First-principles data

Hf₄MoSi₃ in I4/mcm, (110)-plane biaxial strain: -0.8%; r2SCAN; lattice constant a: 10.27 Å; lattice constant c: 5.146 Å; density: 10.94 g/cm³; mean distance to the nearest neighbour: 2.648 Å; shortest distance from Hf to its first shell of neighbours: 2.707 Å; longest distance from Hf to its first shell of neighbours: 3.399 Å
Sn2GePb5 in Imm2; r²SCAN+SOC; volume: 37.8 Å³/atom
Sc4CP2 in I4/mmm; PET-OMat-S (machine-learned potential); volume: 17.9 Å³/atom
TaNb3Co2Si4 in Cm; HSE06; calculated band gap: 0.00 eV
TaRuCoGa in F4̄3m; PET-OMat-S (machine-learned potential); volume: 14.2 Å³/atom
BaRuAs in P4/nmm; LDA (VWN); density of states within about 0.2 eV of the Fermi level: 0.762 states/eV per atom
NiPt₃Te₄ in Fmmm; SevenNet-l3i5 (machine-learned potential) (remark: without LO-TO splitting); highest zone-center phonon frequency: 227 cm-1
TiNb₅NiPt in Pmm2; r²SCAN+SOC; density of states within about 0.2 eV of the Fermi level: 0.768 states/eV per atom
Mg3CdHf4Pt6 in Pm; r2SCAN; formation energy: -0.91 eV/atom
TlCaSbCl₆ in P312; TASK; calculated band gap: 4.38 eV
CaAt2 in P-3m1, +2% biaxial strain in the (0001) plane; r²SCAN+rVV10; volume: 44.4 Å³/atom
PbF₄ (lead tetrafluoride) in I4̄3m, under 2 GPa pressure; HSE06+D3(BJ); calculated band gap: 1.78 eV
Ca₂Co₂CuO₅ in Amm2; PBEsol (remark: doubtful); formation energy: -1.66 eV/atom
Ge₅Se₃Te₂ in C2/m, under 1.5 GPa pressure; HSE06; calculated smallest direct gap: 0.409 eV
Tl2FeF5 in P4/mmm; HSE06; largest spin moment on one atom: 4.315 μB
MnTe₂ (manganese ditelluride) in Pnnm; PBEsol; calculated band gap: 0.00 eV
Rh₅Fe in P4/mmm; PBEsol+DMFT (remark: not the ground state); largest lasting moment of a d shell in the paramagnet: 2.024 μB; largest instantaneous moment of a d shell: 2.544 μB
Co₂SiGe in Cm; PBEsol; volume: 12.1 Å³/atom
VIr₅ in Cmmm; PBEsol; density of states within about 0.2 eV of the Fermi level: 0.660 states/eV per atom
Yb₃InC in Pm3̄m, -1% uniaxial strain parallel to [111]; r2SCAN; lattice constant a: 4.970 Å; density: 8.739 g/cm³; mean distance to the nearest neighbour: 2.688 Å; shortest distance from Yb to its first shell of neighbours: 2.485 Å; longest distance from Yb to its first shell of neighbours: 2.485 Å; mean transverse strain: 0.288 %
LiCrO₂ (lithium chromium oxide) in C2/m, (001)-plane biaxial strain: +1.5%, cell clamped out of plane; MACE-MPA-0 (machine-learned potential) (remark: doubtful); energy relative to the unstrained cell: 4.854 meV/atom; mean in-plane stress, positive in tension: 5.337 GPa
PdPt₄Ni₃ in I4/mmm; PET-OMat-S (machine-learned potential); volume: 13.9 Å³/atom
Sr₂Li₂STeF₂ in P4mm; r²SCAN+rVV10; volume: 19.5 Å³/atom
BaBi in P-6m2; PBEsol; elastic constant C44: 17.01 GPa; Poisson's ratio (Hill average): 0.294; longitudinal speed of sound in a polycrystal: 2.658 km/s; transverse speed of sound in a polycrystal: 1.436 km/s; elastic Debye temperature: 135.3 K